Calculated properties

crystal & space group & case & method & remark & result \\
\hline
ruthenium aluminide & Pm-3m & V on Ru's site at the antiphase boundary on (110), with a shift of 1/2[1-11], after sliding sideways from the ideal structure & RPBE on r²SCAN geometries & not checked against measurements; the guest's magnetic state differs between sites & segregation energy at the site closest to the fault plane (negative = bound) -0.175 eV \\
carbon & Fd-3m & Al on C's site at the coherent twin boundary on (111), charge 0, with its carrier, as in a heavily doped crystal & PBEsol on r²SCAN geometries & not checked against measurements & segregation energy at the site closest to the fault plane (negative = bound) -0.287 eV; ΔE_seg (most favorable site near the fault, negative = segregation favored) -0.343 eV \\
scandium trialuminide & Pm-3m & Cu on Al's site at the coherent twin boundary on (111), a mirror twin & PBEsol on rescaled r²SCAN geometries (VASP) & not checked against measurements & segregation energy at the site closest to the fault plane (negative = bound) -0.107 eV \\
Co_N in the outermost plane of the TiN(100) surface & - & Co relaxes off the site & RPBE on rescaled rev-vdW-DF2 geometries & the same calculation in rev-vdW-DF2 missed its lab check on pure metals; a lower state may have been missed; reference state: a lower magnetic state may have been missed & energy change on moving the impurity to this site from an equivalent site 4.3 Å below the surface -1.61 eV \\
gallium arsenide & F-43m & Mn on Ga's site at the coherent twin boundary on (111), a rotation twin, charge -1 & r²SCAN (VASP) & not checked against measurements; uncertain by about 0.005 eV from the potential step across the fault & dopant segregation energy at the site closest to the fault plane, taken from the side of the polar fault with the lower dopant energy, negative values meaning segregation is favored -0.021 eV \\
silicon & Fd-3m & V on Si's site at the intrinsic stacking fault on (111), charge +1 & HSE06 on r²SCAN geometries & not checked against measurements; the charge may not stay on the guest; the cell has no gap, so the charge may not stay on the guest & segregation energy at the site closest to the fault plane (negative = bound) 0.008 eV; ΔE_seg (most favorable site near the fault, negative = segregation favored) -0.002 eV \\
silicon carbide & P6_3mc & interstitial H at the double Shockley stacking fault (6,2) on (0001), 4H polytype, Zhdanov numbers counted towards the Si face, charge +1 & PBEsol on rescaled r²SCAN geometries (VASP) & not checked against measurements; a relaxation didn't converge; the roomier sites of the hexagonal layers at the fault's edges weren't tried; uncertain by about 0.01 eV from the potential step across the fault & ΔE_seg, lowest-energy site close to the fault middle, measured from the energetically favoured side of the polar fault, negative when bound 0.017 eV \\
substitutional Zn on one Al site 2.9 Å below the Al-terminated NiAl(100) surface & - & - & r²SCAN+rVV10 on rescaled rev-vdW-DF2 geometries & the same calculation in rev-vdW-DF2 missed its lab check on pure metals & energy change on moving the impurity to this site from an equivalent site 5.7 Å below the surface -0.09 eV \\
substitutional Sc on the Si site 3.1 Å below the Ni-terminated δ-Ni2Si(100) surface & - & axes b < a < c & RPBE on rescaled rev-vdW-DF2 geometries & the same calculation in rev-vdW-DF2 missed its lab check on pure metals; run without spin, though it may be magnetic; metastable, as a structure with a displaced host atom lies lower & energy change on moving the impurity to this site from an equivalent site 3.5 Å below the surface -0.04 eV \\
Ni substituting for one Mo atom at a depth of 3.0 Å in Mo(100) & - & - & r²SCAN+rVV10 on rescaled rev-vdW-DF2 geometries & the same calculation in rev-vdW-DF2 missed its lab check on pure metals; reference state: run without spin, though it may be magnetic & energy change on moving the impurity to this site from an equivalent site 4.6 Å below the surface 0.05 eV \\
S substituting for one Si atom in the top layer of Si/Ti-terminated Ti5Si3(0001) & - & - & rev-vdW-DF2 & this method missed its lab check on pure metals; reference state: not fully relaxed & energy change on moving the impurity to this site from an equivalent site 5.1 Å below the surface -1.37 eV \\
boron arsenide & F-43m & Y on B's site at the coherent twin boundary on (111), a rotation twin, charge 0 & r²SCAN (VASP) & not checked against measurements & segregation energy at the site closest to the fault plane (negative = bound) 0.014 eV; ΔE_seg (most favorable site near the fault, negative = segregation favored) -0.233 eV; change in the fault energy per 1% of sites (of the B sites, estimated for a dilute random solution) 2.8 mJ/m² \\
Si-terminated (021) surface of C49-TiSi2 containing one S-on-Ti point defect at a depth of 4.2 Å & - & axes a < c < b, S relaxes off the site & rev-vdW-DF2 & this method missed its lab check on pure metals; the real surface would probably be partly covered by its own adatoms; reference state: metastable, as a structure with a displaced host atom lies lower & energy change on moving the impurity to this site from an equivalent site 4.5 Å below the surface 0.44 eV \\
titanium & P6_3/mmc & Ir on Ti's site at the I2 stacking fault on (0001) & RPBE on r²SCAN geometries & not checked against measurements & segregation energy at the site closest to the fault plane (negative = bound) -0.119 eV; ΔE_seg (most favorable site near the fault, negative = segregation favored) -0.192 eV \\
indium phosphide & F-43m & interstitial Li at the coherent twin boundary on (111), a rotation twin, charge +1 & r²SCAN (VASP) & not checked against measurements; uncertain by about 0.005 eV from the potential step across the fault & minimum segregation energy over sites in the planar fault, for the side of the polar fault on which the defect has the lower energy, negative if bound to the fault 0.006 eV; dopant segregation energy at the most favorable site near the fault, taken from the side of the polar fault with the lower dopant energy, negative values meaning segregation is favored -0.004 eV \\
N-terminated ε-TaN(10-11) surface with one N atom of its top plane replaced by Hf & - & Hf relaxes off the site & RPBE on rescaled rev-vdW-DF2 geometries & the same calculation in rev-vdW-DF2 missed its lab check on pure metals; reference state: metastable, as a structure with a displaced host atom lies over 1 eV lower & energy change on moving the impurity to this site from an equivalent site 4.8 Å below the surface -7.52 eV \\
zirconium nitride & Fm-3m & Si on N's site at the coherent twin boundary through the cations on (111) & PBEsol on r²SCAN geometries & not checked against measurements; the reference site may not be converged & segregation energy at the site closest to the fault plane (negative = bound) -0.418 eV \\